Calculated properties

With r2SCAN+rVV10, we obtain for orthorhombic LaBi₂ [Cmmm] a density of 9.68 g/cm³.

Calculations on trigonal Ba₆AuN [P-31m] with r2SCAN+rVV10 (remark: elastically unstable) yield a density of 4.30 g/cm³.

With r2SCAN+rVV10, we obtain for cubic La₃RuBr₃ [I4₁32] a density of 5.74 g/cm³.

Calculations on monoclinic Ag₆SeS₂ [C2/m] with r2SCAN (remark: elastically unstable) yield a density of 6.22 g/cm³.

With r2SCAN, we obtain for Y3Pt [Pnma] (remark: elastically unstable) a density of 6.84 g/cm³.

Calculations on rhombohedral CoMoF₆ [R-3] with r2SCAN+U yield a density of 4.19 g/cm³.

With r2SCAN, we obtain for tetragonal ordered SrMg₂Ga₁.₅Al₀.₅ [P-4m2] a density of 3.45 g/cm³.

Calculations on trigonal Sc₂Rh₃Sn [P-3m1] with r2SCAN yield a density of 8.70 g/cm³.

With r2SCAN, we obtain for orthorhombic ScMg₂Rh₂ [Cmmm] a density of 5.54 g/cm³.

With r2SCAN, we obtain for tetragonal Pt₆GaSi [I-42m] a density of 17.7 g/cm³.

Calculations on orthorhombic C₂₂H₂₆O₆S [Amm2] with r2SCAN+rVV10 yield a density of 1.31 g/cm³.

Calculations on monoclinic Ba₃LaPt₂O₉ [C2/c] with r2SCAN yield a density of 7.62 g/cm³.